* RbPbBi in Imm2: r2SCAN+rVV10 ε″ (interband, 0.5 eV) 6.3, ε″ (interband, 0.75 eV) 10, ε″ (interband, 1 eV) 28, ε″ (interband, 1.25 eV) 60, ε″ (interband, 1.5 eV) 36, ε″ (interband, 2 eV) 13
* Ta8Co in I4/mmm: r²SCAN spontaneous magnetization 0.026 T, DOS spin polarization at EF 8 %
* NaLiYCl5 in C2/c: HSE06 theoretical minimum direct band gap 6.33 eV, theoretical electronic band gap Eg with SOC included 6.32 eV
* Sr3Al2WO9 in P-3m1: r²SCAN Al 3p PDOS per atom integrated over occupied states 0.7, VBM-referenced center of mass of the occupied Al 3p partial DOS -4.33 eV, W 5d PDOS per atom integrated over occupied states 3.1, VBM-referenced center of mass of the occupied W 5d partial DOS -5.30 eV, O 2p PDOS per atom integrated over occupied states 5.1, VBM-referenced center of mass of the occupied O 2p partial DOS -2.84 eV
* HoIn in Pm-3m: r²SCAN dNN(Ho–In) 3.22 Å
* Y5AgSe8 in F-43m: r2SCAN+rVV10 energy separation ΔE to the next valence band 0.00 eV
* Sr3Fe2VO9 in P-3m1: r2SCAN+U volume 11.6 A^3/atom
* HfRhPdAl in F-43m: r²SCAN density of states at the Fermi energy including spin-orbit interaction 0.55 per eV per atom
* In2Ga3 in Fdd2: r²SCAN Ga 4p PDOS per atom integrated over occupied states 2.0, occupied Ga 4p band center relative to the Fermi level -3.81 eV
* BaAl2Si2 in I4/mmm: r²SCAN Ba 5p PDOS per atom integrated over occupied states 5.9, occupied Ba 5p band center relative to the Fermi level -13.78 eV, Al 3p PDOS per atom integrated over occupied states 2.3, occupied Al 3p band center relative to the Fermi level -3.83 eV, Si 3p PDOS per atom integrated over occupied states 3.0, occupied Si 3p band center relative to the Fermi level -3.07 eV
* ScRuCuGa in F-43m: r²SCAN optical dielectric constant (real part, 633 nm) 2.7, imaginary dielectric function ε2(633 nm) 12
* Na3CeI4Br2 in C2: r2SCAN+U electron effective mass for density of states calculations 32 m_0, effective density of states in the conduction band at room temperature 4.5e+21 per cm³, gap to the next-higher conduction band in the same spin channel 0.00 eV, separation between the spin-up and spin-down conduction band minima 0.87 eV, mh* (DOS) 22 m_0, VB effective density of states at room temperature 2.6e+21 per cm³
* LaMg2AuGe in I4mm: r²SCAN optical dielectric constant (real part, 633 nm) -5.3, imaginary dielectric function ε2(633 nm) 27
* Ru2FeSn in Fm-3m: r2SCAN + spin-orbit coupling magnetic polarization J (spin only) 0.85 T [experiment: saturation moment per atom 0.825 μB (Heusler, 77 K, in a field of 7 kOe)]
* Ag4GeO5 in I4: r²SCAN energy separation ΔE to the next valence band 0.00 eV
* La3Si4 in Immm: r²SCAN ħω_p 3.22 eV, root mean square (RMS) electron velocity on the Fermi surface 4.19 ×10⁵ m/s, product of resistivity and mean free path 21.8 ×10⁻¹⁶ Ω m², smallest intraband plasma frequency 2.51 eV, maximum plasma energy ħω_p 3.87 eV, ρλ product along the best axis 16.3 ×10⁻¹⁶ Ω m²
* LaTi4N6 in Cmcm: r²SCAN optical dielectric constant (real part, 633 nm) 12, imaginary dielectric function ε2(633 nm) 2.5
* MnNi3Ge2 in P63/mmc: r²SCAN magnitude of e²qQ/h at the Ge site 50.6 MHz, highest nuclear quadrupole resonance frequency of germanium 8.44 MHz
* Zr2Pt9Au in P4/mmm: r²SCAN resistivity–mean free path product along the worst axis 18.4 ×10⁻¹⁶ Ω m²
* Y3Rh4In in R-3m: r²SCAN position of the reflectivity dip 420 nm, reflectance at the dip 37 %
* KVMo2O8 in C2/c: r2SCAN+U electron effective mass for density of states calculations 3.3 m_0, effective density of states in the conduction band at room temperature 1.5e+20 per cm³, gap to the next-higher conduction band in the same spin channel 0.06 eV, separation between the spin-up and spin-down conduction band minima 0.53 eV, effective mass of holes 14 m_0, mh* (DOS) 9.0 m_0
* Ce2H2ICl3 in P3m1: r2SCAN+rVV10 VBM offset between the two spin channels 1.72 eV, E_CBM(opposite spin) − E_CBM 0.83 eV
* SrAg2InGa in Imm2: r²SCAN ε″ (interband, 0.5 eV) 26, ε″ (interband, 0.75 eV) 32, ε″ (interband, 1 eV) 23, ε″ (interband, 1.25 eV) 19, ε″ (interband, 1.5 eV) 25, ε″ (interband, 2 eV) 19
* Hf3Mn8In in P3m1: r²SCAN density of states at the Fermi energy including spin-orbit interaction 0.68 per eV per atom